First-principles data

r2SCAN predicts that a vacancy of Ga in zinc-blende GaP (space group F-43m) (net spin 1 μB at charge -2 and 0 μB at charge -3) (remark: such values missed their lab check) has an emission width at 0 K (electron capture at charge -2) of 0.17 eV.

B3LYP-D4/C-PCM with 12 explicit outer waters gives [Ce(C4H4O6)(OH)(H2O)4]⁺ in aqueous solution (dodecahedral, singlet, ligand bound by 1 alcohol OH and 2 carboxyl O, protonated at alcohol O and coordinated alcohol O; ligand, in any protonation state: L-tartrate) a mean bond length from Ce to the ligand's carboxyl O of 2.334 Å, a mean bond length from Ce to the ligand's alcohol OH of 2.556 Å, a mean bond length from Ce to hydroxide of 2.136 Å, a mean bond length from Ce to water of 2.481 Å, a number of hydrogen bonds donated to the outer waters of 9 and a number of hydrogen bonds accepted from the outer waters of 4.